Computed values

Compound  Case  Method  Remark  Core-level O 1s binding-energy shift (relative to its element's mean in the defect-free film) [eV]
a-InGaZnO₄ cooled at a rate of 270 × 10¹² K/s  O atom (neighbours Ga at 1.86 Å (which has 4 O), Zn at 2.05 Å (4 O), In at 2.18 Å (6 O), In at 2.36 Å (6 O); 2.58 Å from the defect) at an O vacancy (charge 0; the missing O was bonded to 1 In, 2 Ga and 1 Zn; nearest metals In at 1.2 Å, Ga at 1.7 Å, Ga at 2.3 Å, Zn at 2.6 Å and In at 3.6 Å)  r2SCAN ΔSCF  not checked against measurements; a learned potential made the glass  0.48